Simulation summary

Formula	Symmetry	Functional	Remark	Energy of formation [eV per atom]
hexagonal MoNbSe8W2	P-6m2, No. 187	r2SCAN	doubtful: it includes the strain energy of another functional's geometry	-0.72
tetragonal BaCaHf2O6	P4mm, No. 99	SCAN	doubtful: it includes the strain energy of another functional's geometry	-3.67
YFe2	P63/mmc	revPBE	doubtful: it includes the strain energy of another functional's geometry	0.00
tetragonal Ba2HfO6Pb	P4/mmm, No. 123	SCAN	doubtful: it includes the strain energy of another functional's geometry	-2.83